Simulation summary

At the DFT-PBEsol level, BaSrSc2S6 (Cm) shows a lowest zone-centre optic mode frequency (negative when imaginary) of 72.12 cm⁻¹, an ε<sub>∞</sub> (isotropic average) of 6.593 and a polarization-averaged long-wavelength refractive index of 2.568.